crystal	space group	method	result
BaYTe2F	P4/mmm	r2SCAN+rVV10	field gradient Vzz (Ba) 2.29 ×10²¹ V/m²; field gradient's asymmetry (Ba) 0.00; quadrupole coupling size (Ba) 13.1 MHz; highest NQR line (Ba) 6.54 MHz; field gradient Vzz (Y) -8.80 ×10²¹ V/m²; field gradient's asymmetry (Y) 0.00
Cd2UO5	C2/c	DFT (r2SCAN)	field gradient Vzz (Cd) 8.24 ×10²¹ V/m²; field gradient's asymmetry (Cd) 0.23; field gradient Vzz (U) 28.4 ×10²¹ V/m²; field gradient's asymmetry (U) 0.62